First-principles data

Crystal, Symmetry, Theory, Result
La2Rh4Sn3As, P-4m2, r2SCAN meta-GGA, electron occupation of the 5d subshell per lanthanum atom 2.0; occupied La 5d band center relative to the Fermi level -2.49 eV; electron occupation of the 4f subshell per lanthanum atom 0.2; occupied La 4f band center relative to the Fermi level -1.72 eV; electron occupation of the 4d subshell per rhodium atom 8.4; occupied Rh 4d band center relative to the Fermi level -2.54 eV
LiScHfS4, Imma, r2SCAN meta-GGA, calculated E_g (direct) 1.57 eV; calculated band gap with SOC 1.52 eV